| compound | system | functional | remark | result |
|---|---|---|---|---|
| hydrolytic cleavage of the silicon–germanium bond of the SiGe model compound Si(GeH₃)₃-GeH₃ facilitated by aqueous H₃PO₄ | adduct-free direct pathway, 1 M etchant, 3 added explicit waters | ωB97M-V/SMD//B3LYP-D4 | this method missed its lab check; no saddle was found, so a constrained structure stands in for it | Gibbs energy of the first transition state relative to the separated reactants (Si-O forms, Si-Ge breaks and H transfer, 25 °C) 139.2 kJ/mol |
| Y-O bond-breaking reaction in aqueous etching of Y silicate by the F⁻ ion (cluster model Y(OH)₂(H₂O)-OSi(OH)₃) | 1 M etchant, 3 more waters treated explicitly, bond from the metal to the incoming group forms first | PBE0-D3(BJ)/SMD//B3LYP-D4 | this method missed its lab check; includes the metal's uptake of water; the metal may hold too few waters; forms with a further bridge, which can be much lower, were left out | Gibbs energy of the first transition state relative to the separated reactants (Y-F forms, 25 °C) -4.5 kJ/mol; Gibbs energy of the intermediate relative to the separated reactants (with the bond whole and a new group other than water on the metal, 25 °C) -45.9 kJ/mol; Gibbs energy of the second transition state relative to the separated reactants (Y-O breaks, 25 °C) -12.4 kJ/mol; Gibbs energy of the product complex relative to the separated reactants (25 °C) -39.0 kJ/mol |
| combined attack of H₃PO₄ and H₃O⁺ on a Si(OH)₃-OSi(OH)₃ cluster representing SiO₂ with Si–O bond rupture in aqueous medium | 3 extra explicit H2O, [preassociated etchant] = 1 M, associative mechanism | LC-ωPBE-D3(BJ)/SMD//B3LYP-D4 | this method missed its lab check | Gibbs energy of the first transition state relative to the separated reactants (Si-O forms and H transfer, 25 °C) 68.6 kJ/mol; Gibbs energy of the intermediate relative to the separated reactants (adduct, 25 °C) 36.8 kJ/mol; Gibbs energy of the second transition state relative to the separated reactants (Si-O breaks and 2 H transfers, 25 °C) 66.9 kJ/mol; Gibbs energy of the product complex relative to the separated reactants (25 °C) 36.0 kJ/mol |
| Si–Ge bond cleavage in SiH₂(OH)-GeH₃ (a cluster model of SiGe) by F⁻ in aqueous solution | associative attack at 1 molar etchant, with 3 more water molecules included explicitly | ωB97M-V/C-PCM//B3LYP-D4 | this method missed its lab check; no saddle was found, so a constrained structure stands in for it | Gibbs energy of the first transition state relative to the separated reactants (Si-F forms, 25 °C) 29.9 kJ/mol |
| Si–N bond-breaking reaction of Si(NH₂)F₂-N(SiH₃)₂ (a cluster representing silicon nitride) with HF and H₃PO₄ in water | 3 extra explicit H2O, [preassociated etchant] = 1 M, associative mechanism | PBE0-D3(BJ)/SMD//B3LYP-D4 | this method missed its lab check; no saddle was found, so a constrained structure stands in for it; in ωB97M-V/SMD it lies below a neighboring minimum, so is no barrier from that side | Gibbs energy of the first transition state relative to the separated reactants (Si-F forms, 25 °C) 20.4 kJ/mol |
| Si-C bond of SiF₃-CH₂Cl cleaved by water in aqueous solution (a cluster model of an as-made or plasma-treated low-k film) | 3 additional explicit water molecules, pure water, associative mechanism | ωB97M-V/SMD//B3LYP-D4 | this method missed its lab check; no saddle was found, so a constrained structure stands in for it | Gibbs energy of the first transition state relative to the separated reactants (Si-O forms, 25 °C) 21.4 kJ/mol |
| aqueous Si(SiH₃)₃–Cl + F⁻ reaction (Si–Cl scission, cluster model of Si after halogen etching) | microsolvated with 1 extra H2O, 1 mol·L⁻¹ etchant, associative (via adduct) | r²SCAN-D4/SMD//B3LYP-D4 | this method missed its lab check; no saddle was found, so a constrained structure stands in for it; with so few waters the separated reactants lie too high, so the etchant seems too reactive | Gibbs energy of the first transition state relative to the separated reactants (Si-F forms, 25 °C) 21.5 kJ/mol; Gibbs energy of the second transition state relative to the separated reactants (Si-Cl breaks, 25 °C) -60.5 kJ/mol |